An O atom (of a hydroxyl; neighbours In at 2.14 Å (which has 6 O), Zn at 2.21 Å (6 O); H at 0.981 Å; 0.98 Å from the defect) at interstitial H (charge +1; as a hydroxyl; nearest metals Zn at 2.5 Å, Zn at 2.5 Å, In at 2.6 Å, In at 2.8 Å and In at 3.1 Å) in amorphous InGaZnO4 was studied in HSE06 on r2SCAN geometries (remark: such values missed their lab check; a learned potential made the glass; includes a lasting rearrangement of the glass), where its ¹⁷O C_Q equals 6.41 MHz and its asymmetry parameter of the nuclear quadrupole interaction equals 0.70.